First-principles data

* Al<sub>4</sub>As<sub>2</sub>PSb (space group Cm): GGA-PBE formation energy -0.4 eV/atom
* CoIr<sub>2</sub>Ni<sub>5</sub>Si<sub>8</sub> (space group Pm): MACE-MPA-0 (machine-learned potential) formation energy -0.6 eV/atom
* PS<sub>4</sub>V, 2D form: GGA-PBE (remark: doubtful: it includes the strain energy of another functional's geometry) formation energy -0.5 eV/atom
* Na2As2SnS6 (space group P-3): SevenNet-0 (machine-learned potential) formation energy -0.5 eV/atom
* Ag<sub>3</sub>Ba<sub>2</sub>LaO<sub>6</sub> (space group P4/mmm): MACE-MPA-0 (machine-learned potential) formation energy -1.7 eV/atom
* Ag<sub>4</sub>CdO<sub>4</sub>Sr (space group C2): MACE-MPA-0 (machine-learned potential) formation energy -0.9 eV/atom
* AgLiNbO<sub>6</sub>Ta (space group R3): r²SCAN (remark: doubtful: it includes the strain energy of another functional's geometry) formation energy -2.4 eV/atom
* BaCdAlSi2 (space group P3m1): PW91 (remark: doubtful: it includes the strain energy of another functional's geometry) formation energy -0.2 eV/atom